Simulation summary

* gaseous IrI, name: iridium monoiodide: binary-encounter-Bethe (BEB) theory on G0W0 levels//ωB97X-D3(BJ) (remark: not checked against measurements) total ionization cross section at an incident electron energy of 70 eV 13.2 Å², total ionization cross section at an incident electron energy of 100 eV 12.4 Å², total ionization cross section at an incident electron energy of 200 eV 9.38 Å², total ionization cross section at an incident electron energy of 500 eV 5.35 Å², total ionization cross section at an incident electron energy of 1000 eV 3.20 Å²
* addition channel of the gas-phase OsO4 + CH3OH reaction leading to OsO3(CH3O)(OH): transition-state theory with Eckart tunneling on r2SCAN-D4//ωB97X-D3(BJ) (remark: not checked against measurements; may be far slower at low pressure) log10 k_HPL at 100 °C (k in cm³/molecule/s) -24.7, log10 k_HPL at 200 °C (k in cm³/molecule/s) -22.4, log10 k_HPL at 300 °C (k in cm³/molecule/s) -20.8, log10 k_HPL at 400 °C (k in cm³/molecule/s) -19.7
* bare Co(0001), N atom (bonded to 2 N, and to Co of the surface) of intact adsorbed benzotriazole, coverage 1.19 per nm²: RPBE ΔSCF on r2SCAN+rVV10 geometries (remark: not checked against measurements) core-level N 1s binding-energy shift (relative to N bonded to 2 N in gaseous benzotriazole, after adding the adsorbate-free surface's work function) -1.78 eV
* non-crystalline InGaZnO4 formed by cooling at 3 kelvin per picosecond, O atom (bonded to 1 In and 2 Ga; 2.98 Å from the defect) at an O vacancy with one H 2.1 Å away (charge -1; as H on metal; the missing O was bonded to 2 In, 1 Ga and 1 Zn; the metals nearest to the vacant site are In at 1.3 Å, In at 2.1 Å, Ga at 2.3 Å, Zn at 2.7 Å and Ga at 3.4 Å): DFT (r2SCAN) (remark: not checked against measurements; a learned potential made the glass; metals trap two of the electrons, and in HSE06 such forms are almost never as stable as charge +1; without the cell's charged background, about 0.2 eV higher per unit of positive charge; with the core hole its sign may differ) initial-state contribution to the O 1s binding energy shift from the average over O atoms in the defect-free film 0.36 eV, initial-state contribution to the O 1s binding energy shift, referenced to the same atom with no defect present 0.16 eV
* zinc-blende GaAs (F-43m), Be on Ga's site next to a vacancy of As, charge +1, spin 1/2, about Cs symmetry, nucleus: Ga with 3 As at 2.40 to 2.41 Å, 4.22 Å from the atom with the most spin, mean of 2 alike: DD-PBE0 on HSE06 geometries (remark: this charge is never the stable one) Voronoi spin population of the atom 0.100 electrons
* ordered Hf0.5Zr0.5O2 (#2), zirconium-site manganese (MnZr), atomically ordered alloy: DFT (r2SCAN) (remark: this charge state isn't settled) Q_Bader(Mn), q = +3 2.02 e
* non-crystalline In–Ga–Zn oxide with [In]:[Ga]:[Zn] = 2:1:1, Ga atom (bonded to 5 O; 3.46 Å from the defect) at an O vacancy (charge +2; the missing O was bonded to 2 In and 1 Ga; nearest metals In at 2.0 Å, In at 2.3 Å, Ga at 2.5 Å, In at 3.1 Å and In at 3.4 Å): LAK on r2SCAN geometries (remark: such values missed their lab check; a learned potential made the glass; includes a lasting rearrangement of the glass) ⁷¹Ga NMR quadrupolar coupling parameter C_Q -22.4 MHz
* ferroelectric orthorhombic HfO2, pair made of hafnium-site yttrium and an oxygen vacancy (YHf–VO), charge 0, spin 1/2, on the O site with 3 Hf at a mean 2.10 Å, about C1 symmetry, nucleus: O with 4 Hf at 2.04 to 2.25 Å, 5.46 Å from the atom with the most spin: hybrid DFT (HSE06) (remark: the electron may be partly the host's own) ¹⁷O principal hyperfine coupling constant (smallest in magnitude) -8.04 MHz, intermediate-magnitude principal value of the ¹⁷O hyperfine tensor -8.07 MHz, ¹⁷O HFC principal value Aii (greatest in magnitude) -12.7 MHz, A_iso^core(¹⁷O) 1.03 MHz
* N-decorated O vacancy near the Al2O3 interface on the Ga-terminated GaAs(001) surface, 0.1 Å into the amorphous Al2O3 from interface 1, the upper cation-terminated (001) face of GaAs against Al2O3: HISS (remark: one site in one model; shallow levels aren't counted) energetically favoured charge state with EF at the top of the GaAs valence band 0.00 e, most stable defect charge when the Fermi energy is at the bottom of the GaAs conduction band -1 e
* zircon-type HfSiO4, pair made of hafnium-site titanium and hafnium-site yttrium (TiHf–YHf), charge 0, spin 1/2, about C1 symmetry, nucleus: Ti with 8 O at 1.96 to 2.57 Å, part of the defect, 2.18 Å from the atom with the most spin: PBEsol on HSE06 geometries Voronoi spin population of the atom -0.019 electrons
* reaction MoCp2* + H* → Mo(Cp)* + CpH* on Mo/N-terminated β-Mo2N(001): harmonic transition-state theory on rev-vdW-DF2 (remark: this method missed its lab check on barriers; a lower path, on which other bonds change too, may exist; only an estimate, as no saddle converged) lg(k_rev/s⁻¹) at 300 °C, site-normalised, unit coverages -5.3
* 2H-WS2 (P63/mmc) with I on 6.25% of the S sites (2.3×10²¹ cm⁻³), bulk layered crystal, periodic array of neutral dopants, at the undoped r2SCAN+rVV10 lattice, no spin-orbit coupling: HSE06 on r2SCAN+rVV10 geometries (remark: not checked against measurements; its carriers are neither clearly free nor bound) energy of the conduction-band valley on the K→H line at 0.25 of its length relative to the CB minimum, undoped host 0.125 eV
* amorphous indium zinc oxide with an atomic In:Zn ratio of 1:5, O atom (bonded to 1 In and 3 Zn; 2.53 Å from the defect) at an O vacancy holding two H (charge 0; as two H on metals; the missing O was bonded to 2 In and 2 Zn; nearest metals Zn at 2.1 Å, Zn at 2.1 Å, In at 2.2 Å, In at 2.8 Å and Zn at 3.2 Å): LAK on r2SCAN geometries (remark: such values missed their lab check; a learned potential made the glass) NQCC C_Q for ¹⁷O 2.07 MHz
* adsorbate-free β-Si3N4(0001), F atom (bonded to Si of the surface; one of 2 alike) of reacted F2 (split into 2 × F (on Si)), adsorbate coverage of 0.67 per nm²: r2SCAN+rVV10 (remark: the surface is metastable, as it has a lower form; other products may be lower) F–Si(surf) bond length 1.57 angstrom, z coordinate relative to the highest non-hydrogen atom of the slab without adsorbate 1.1 angstrom
* antimonselite (Sb2Se3), chlorine interstitial (Cl_{i}): hybrid DFT (HSE06) shortest Cl–Sb separation, defect charge -1 2.83 angstrom
* Ir(111) (clean surface), ordered monolayer of the sulfonic acid C18H38O3S (R-SO3H → RSO3* + ½ H2, R = octadecyl), molecules packed at 4.49 per nm², 2 to a cell: rev-vdW-DF2 (remark: not checked against measurements) work function of the unfunctionalized surface 5.79 eV
* reaction CH3CH2OH* → CH3CHOH* + H* on Rh(111) precovered with 1.3 hfac per nm², 1.57 nm² cell, hfac: hexafluoroacetylacetonate: rev-vdW-DF2 (remark: this method missed its lab check on clean surfaces' barriers; any barrier to entering the layer is left out) energy of the activated complex relative to the reactant in the gas phase -0.42 eV
* Cu-substituted ZnSe (F-43m, 3.12% Cu occupancy on the Zn site, 6.9×10²⁰ cm⁻³), periodic dopants in charge state q = 0, undoped lattice parameters from r2SCAN: DFT (r2SCAN) (remark: not checked against measurements) mean lattice strain Δa/a on cell relaxation -0.118 %, fractional lattice constant change divided by dopant number density -1.72 Å3, calculated strain-only band gap change ΔEg on doping 0.015 eV
* reaction Pt(Cp)* + O* → Pt(cyclo[CCHCHCHCH])* + OH* on Pt(111): rev-vdW-DF2 (remark: this method puts whole depositions too far uphill; an adsorbate's ring lies on the surface, and has nearly left its metal) energy of reaction with all species adsorbed separately 0.21 eV
* MoCl5 adsorbed on bare Si0.5Ge0.5(100), with buckled dimers (p(2×2)), coverage 0.82 per nm², intact: r2SCAN+rVV10 (remark: this method missed its lab check; the gap nearly closes, so it's sensitive to the cell and method; one random arrangement of the alloy; at best metastable, as a reacted form is lower in r2SCAN+rVV10) adsorption energy E_ads (negative = exothermic) -3.00 eV
* adsorbate-free Y2O3(111) (bixbyite), ligand transfer O* + CCl4 → O-CCl3* + Cl*, which hands Cl to a top Y atom (originally bonded to 5 O), surface area of 1.94 nm² per cell: transition-state theory on r2SCAN+rVV10 (remark: not checked against measurements; a lower path may exist; the ligand ends on another atom) base-10 logarithm of the forward rate constant in s⁻¹ at 150 °C, with the adsorbed state as the initial state 7.1, base-10 logarithm of the forward rate constant in s⁻¹ at 250 °C, with the adsorbed state as the initial state 8.3, base-10 logarithm of the forward rate constant in s⁻¹ at 350 °C, with the adsorbed state as the initial state 9.1
* the reaction Cu(hfac)(cod)* → Cu(cyclo[CCH2CH2CHCHCH2CH2CH])(hfac)* + H* on Al-terminated θ-CuAl2(001), cod: 1,5-cyclooctadiene, hfac: hexafluoroacetylacetonate: harmonic transition-state theory on RPBE//rev-vdW-DF2 (remark: the surface itself rearranges; a lower path, on which other bonds change too, may exist; it probably has a faster way to split) lg(k_rev/s⁻¹) at 300 °C, site-normalised, unit coverages -1.5
* InN:S (P6₃mc) with [S] = 4.5×10²⁰ cm⁻³ (1.39% of N sites), periodic charge-neutral doping, pristine r2SCAN lattice constants, SOC not included: DFT (r2SCAN) (remark: not checked against measurements) free electrons per dopant 1
* α-cristobalite SiO2(101) with 4.9 single silanols per nm², etch step (*CH2)SiF(CH3)2 + HF(g) + NH3(g) → *CH3 + NH3(g) + SiF2(CH3)2(g) (HF breaking the last Si-C back bond, with NH3 as the proton's relay), 1.63 nm² cell: HSE06-D3(BJ)//r2SCAN+rVV10 with a ωB97M-V cluster correction (remark: r2SCAN+rVV10 missed its lab check on barriers; a higher saddle may lie on the way) ΔE‡ relative to the adsorbed reactants 1.64 eV, ΔE‡ measured from the separated reactants 0.22 eV, backward barrier from the surface-bound products 2.39 eV, overall barrier height (greatest energy of any state above any preceding one, desorption steps included) 1.64 eV
* polar o-HfO2 co-doped on the cation sublattice with La (6.25%) and P (6.25%), stress-free, Hf28La2P2O64 SQS supercell, one configuration: HSE06 on r2SCAN+rVV10 geometries (remark: not checked against measurements; the polar phase is strongly distorted) calculated band-gap energy (counting any defect levels) 5.86 eV
* lithium- and gallium-codoped wurtzite ZnO, with 16.7% and 16.7% of cation sites occupied, respectively, σ = 0, monodomain, single SQS configuration, Zn32Li8Ga8O48: DFT (LDA) (remark: not checked against measurements) stiffness tensor element c11 187 GPa, stiffness tensor element c12 106 GPa, stiffness tensor element c13 93 GPa, stiffness tensor element c33 190 GPa, stiffness tensor element c44 38 GPa
* non-crystalline In–Ga–Zn oxide with [In]:[Ga]:[Zn] = 1:4:1, O atom (bonded to 2 Ga and 1 Zn; 3.65 Å from the defect) at interstitial H (charge +1; as a hydroxyl; nearest metals Ga at 2.4 Å, Zn at 2.5 Å, In at 2.6 Å, In at 2.8 Å and Zn at 3.4 Å): LAK on r2SCAN geometries (remark: such values missed their lab check; a learned potential made the glass) NQCC C_Q for ¹⁷O 5.44 MHz
* Ga-site As in free-standing GaS single layer: hybrid DFT (HSE06) (remark: such values missed their lab check) (0/−) level relative to the valence band maximum 2.61 eV, (0/−) level's depth below the conduction band minimum 0.63 eV, vacuum-referenced (0/-1) charge transition level -4.17 eV
* diamond-cubic Ge (#227), pair made of a carbon substitutional and a lattice vacancy (CGe–VGe), at the measured lattice, charge -3, spin 1/2, about Cs symmetry, nucleus: Ge with 4 Ge at 2.45 Å, 6.43 Å from the atom with the most spin, mean of 3 alike: hybrid DFT (HSE06) (remark: the isotropic part lacks core polarization) ⁷³Ge isotropic HF parameter a -1.90 MHz, anisotropic ⁷³Ge hyperfine coupling constant b (A∥ = a + 2b) -0.56 MHz
* gas-phase addition Mo((CH3)3CN)2Cl2 + HCl → Mo((CH3)3CNH)((CH3)3CN)Cl3: r2SCAN-D4//ωB97X-D3(BJ) (remark: not checked against measurements) ΔHr(T = 298 K) -72.9 kJ mol⁻¹
* reaction Si2H6* → 2 SiH3* on Si-terminated C54-TiSi2(111) precovered with 15.4 F per nm², in-plane cell area 1.36 nm²: harmonic transition-state theory on optB88-vdW//rev-vdW-DF2 (remark: the same calculation in rev-vdW-DF2 missed its lab check on clean surfaces' barriers; the layer has a lower arrangement that the search missed; the surface itself rearranges; counts from the reactant's rearranged layer; the top may be too high, as its layer is in a higher form than the reactant's; may include a further rebuilding of the surface; only an estimate, as no saddle converged) common logarithm of the reaction probability per surface collision from the gas phase at 300 °C, layer blocking not included -24.8
* tetragonal GeO2, oxygen-site carbon (CO), growth conditions chosen to minimise the dopant's formation energy, chemical potentials of 0 eV (C) and -2.73 eV (O) referenced to the elements: r2SCAN with HSE06 band edges (remark: not checked against measurements) E_form at the VBM (q = +3) 0.60 eV, E_form at the VBM (q = +2) 1.77 eV, E_form at the VBM (q = +1) 4.07 eV